Simulation summary

- BaSrCaMgSi2O8(10-10) surface in P3m1: r²SCAN surface energy 1.2 J/m²
- ArXe35(21-30) surface in P-6m2: r²SCAN+rVV10 surface energy 0.1 J/m²
- CdGa2SiP4(110) surface in Pmn21: r²SCAN+rVV10 surface energy 0.8 J/m²
- Zr3TeO8(100) surface in P-1: r²SCAN surface energy 0.7 J/m²
- ScZr2N in R3m, (0001) surface: r²SCAN surface energy 1.7 J/m²
- SmAu4Si2 in Cmmm, (041) surface: r²SCAN surface energy 0.9 J/m²
- CsBaSr2Mg7Al9N16(010) surface in P1: r²SCAN surface energy 1.4 J/m²
- Cu2HgSiTeS3 in Cm, (110) surface: r²SCAN surface energy 0.3 J/m²
- Zn8Sc6Ti6N9(0001) surface in P-3: r²SCAN surface energy 0.8 J/m²
- Mn3Os2Si(132) surface in Immm: r²SCAN surface energy 2.2 J/m²
- Zr3Pt2CuIn2Sb(011) surface in Amm2: r²SCAN surface energy 1.2 J/m²
- Ta5C3N3(101) surface in C2/m: PBEsol surface energy 1.5 J/m²
- Mn4GeP in Pnma, (001) surface: r²SCAN surface energy 1.5 J/m²
- BiZnO2Cl in P4mm, (101) surface: r²SCAN surface energy 0.6 J/m²
- 1T-SiTe2 in P-3m1, (10-10) surface: r²SCAN+D4 surface energy 0.1 J/m²
- MgSc4(SH)2S6(110) surface in Imm2: r²SCAN surface energy 0.5 J/m²